When a surface Ni atom (bonded to 4 Si, and to 2 C of the adsorbate; 0.2 Å above the adsorbate-free surface's top heavy atom) beside intact adsorbed benzene on clean (010)-oriented NiSi surface (Pnma convention, b shorter than a and c) (adsorbate coverage of 0.89 per nm²) is calculated with r²SCAN+rVV10 (remark: the thin slab distorts; the surface is metastable, as it has a lower form), the min. Ni-Si bond distance is 2.25 Å, the longest Ni–Si bond length is 2.36 Å, the minimum Ni–C bond distance to the adsorbed species is 2.10 Å and the length of the longest nickel–carbon bond to the adsorbed species is 2.21 Å. We ran HSE06 on an O vacancy in amorphous In-Ga-Zn oxide (In:Ga:Zn = 1:1:2) (mean over 5 sites with 2 In + 2 Zn around the O site, Fermi level at the conduction band minimum, against ½O2) (remark: a learned potential made the glass; not checked against measurements) and found that its defect formation energy E^f[X^q] for q = +2 is 3.60 eV. We ran rev-vdW-DF2 on an ordered monolayer of the phosphonic acid C8H19O3P (R-PO(OH)2 → RPO3H* + H*, R = octyl, H* on a surface anion) on bare wurtzite ZnO(10-10) (remark: this kind of calculation missed its lab check; at one density or more, a proton has passed between the heads, so the equation gives their average form; at one density or more, protons moved, so the layer isn't quite the equation's product) and found that its grafting density giving the lowest per-molecule energy (of 2.39, 2.98 and 3.98) is 2.98 molecules/nm². We ran LAK on r²SCAN geometries on an In atom (with a share of the trapped electrons; neighbours O at 2.16, 2.17, 2.23, 2.28 and 2.31 Å; nearest metal Ga at 2.87 Å; 2.14 Å from the defect) at an O vacancy (charge 0; the missing O was bonded to 2 In, 1 Ga and 1 Zn; nearest metals Ga at 1.7 Å, In at 2.1 Å, In at 2.4 Å, Zn at 2.7 Å and Zn at 2.9 Å) in amorphous InGaZnO_x (In/Ga/Zn molar ratio 2/1/3) (remark: such values missed their lab check, which had only other elements; a learned potential made the glass; it may ionize in a larger cell) and found that its quadrupole coupling constant C_Q of ¹¹⁵In is 220 MHz and its quadrupole asymmetry parameter η is 0.30. When the aqueous half-reaction [SnCl(OH)3(H2O)2] + 2 H⁺ + 2 e⁻ ⇌ [SnCl(OH)(H2O)2] + 2 H2O is calculated with ωB97M-V/C-PCM//B3LYP-D4 with no outer waters (remark: the same calculation in ωB97M-V/SMD missed its lab check), the E⁰ vs. standard hydrogen electrode is 0.33 V. We ran r²SCAN+rVV10 on one CO2 molecule in SiO2 with an amorphous structure (most stable site in a single supercell, center 3.09 Å from the nearest unperturbed host atom, shortest guest–host distance d(C–O) = 3.06 Å, static) (remark: a learned potential made the glass) and found that its 7th largest harmonic wavenumber of the guest species with the host immobilized is 60 cm-1, its 8th largest harmonic wavenumber of the guest species with the host immobilized is 40 cm-1 and its 9th largest harmonic wavenumber of the guest species with the host immobilized is 30 cm-1. We ran r2SCAN on N_i in zinc-blende gallium arsenide (charge state +1) and found that its net atomic charge from Bader analysis for one Ga atom 1.9 Å from the center of the defect is 0.86 e, its 2-atom average of the As net atomic charge (Bader) at 1.9 Å from the defect center is 0.02 e, its 2-atom average of the Ga net atomic charge (Bader) at 3.3 Å from the defect center is 0.66 e, its net atomic charge from Bader analysis for one As atom 3.4 Å from the center of the defect is -0.64 e, its 2-atom average of the Ga net atomic charge (Bader) at 3.6 Å from the defect center is 0.65 e and its net atomic charge from Bader analysis for one As atom 3.6 Å from the center of the defect is -0.66 e. When dissociative electron capture by gaseous TaFCl3 to give TaFCl2 + Cl⁻ is calculated with CCSD(T)//ωB97X-D3(BJ) (remark: not checked against measurements; a ground state's spin is unsure), the thermochemical threshold at 0 K is 0.65 eV. We ran rev-vdW-DF2 on an ordered monolayer of the phosphonic acid C10H6F17O3P (R-PO(OH)2 → RPO3H* + ½ H2, R = 1H,1H,2H,2H-perfluorodecyl) on bare Au(111) (3.43 molecules per nm², 1 per cell) (remark: this kind of calculation missed its lab check; without the herringbone reconstruction) and found that its molecular layer thickness, taken as the vertical distance from the uncoated surface's top atom to the layer's top atom, H not counted is 15.0 Å. When a surface Si atom (bonded to 3 Si, and to Cl of the adsorbate; 0.3 Å below the adsorbate-free surface's top heavy atom; one of 2 alike) beside intact adsorbed SOCl2 on bare Si(100) p(2×2) surface with tilted dimers (adsorbate coverage of 0.85 per nm²) is calculated with r²SCAN on r²SCAN+rVV10 geometries (remark: at best metastable, as a reacted form is lower; a bond of the surface opens), the ground-state partial charge on Si from Bader analysis is 0.35 e and the net Bader charge of the core-ionized silicon atom, core-hole charge included is -0.60 e. When a surface Ti atom (bonded to 5 O, and to Cl of the adsorbate; 0.8 Å below the adsorbate-free surface's top heavy atom) beside the adsorbed product of the step MoO2Cl2 → MoO2Cl* + Cl* on clean anatase-TiO2(101) slab (adsorbate coverage of 0.86 per nm²) is calculated with r²SCAN on r²SCAN+rVV10 geometries (remark: the product may have lower forms), the ground-state partial charge on Ti from Bader analysis is 2.27 e and the net Bader charge of the core-ionized titanium atom, core-hole charge included is 2.06 e. We ran r2SCAN on a Zn atom (bonded to 4 O; 2.89 Å from the defect) at interstitial H (charge +1; as a hydroxyl; nearest metals In at 2.5 Å, In at 2.7 Å, In at 2.7 Å, Zn at 2.8 Å and Zn at 2.9 Å) in amorphous In-Zn-O with In:Zn = 1:1 (remark: not checked against measurements; a learned potential made the glass; includes a lasting rearrangement of the glass; without the cell's charged background, about 0.2 eV higher per unit of positive charge; with the core hole its sign may differ) and found that its initial-state Zn 1s core-level shift (CLS) from the mean Zn binding energy in the defect-free film is -0.34 eV and its Zn 1s binding energy shift in the initial-state approximation, relative to the same atom without the defect is -0.09 eV. We ran harmonic transition-state theory on optB88-vdW//rev-vdW-DF2 on the reaction MoF6* → MoF5* + F* on Mo(110) (remark: the same calculation in rev-vdW-DF2 missed its lab check on barriers; an adsorbed state has a lower form, perhaps behind a barrier; the saddle is mainly another motion than the bond's breaking) and found that its log10 of the forward rate constant in s⁻¹ at 200 °C is 6.7, its log10 of the forward rate constant in s⁻¹ at 300 °C is 7.8 and its log10 of the forward rate constant in s⁻¹ at 400 °C is 8.6. When BaSnO3 (perovskite) ((111)-oriented film under 0% biaxial strain, space group R-3c, pseudocubic axes with a ≤ b ≤ c, single domain, 0 K, constant strain) is calculated with LDA (remark: not checked against measurements; its symmetry isn't settled), the mean static relative permittivity is 20.4, the static dielectric constant perpendicular to the film is 20.8, the εs along a is 20.3, the εb(0) is 20.4 and the zero-frequency relative permittivity for E ∥ c is 20.4. We ran PBEsol on an anatase TiO2 supercell of 16 formula units with 2 Ti replaced by Nd and 1 O vacancy (lowest-energy config. found, stress σ = 0) (remark: the same calculation in r2SCAN+rVV10 missed its lab check; the rutile cell is partly reconstructed; the rutile cell can't hold a distortion that may lower it; these methods wrongly put other TiO2 phases below rutile) and found that its E_rel (rutile reference) is -56.2 meV per formula unit. When B_Ga in wurtzite gallium nitride (charge +1, spin 1/2, about C3v symmetry, nucleus: N with 3 Ga at 1.93 Å, with the most spin) is calculated with r²SCAN on HSE06 geometries, the ¹⁴N quadrupole coupling constant e²qQ/h is 4.10 MHz and the net unpaired spin inside the atomic Voronoi polyhedron is 0.768 electrons.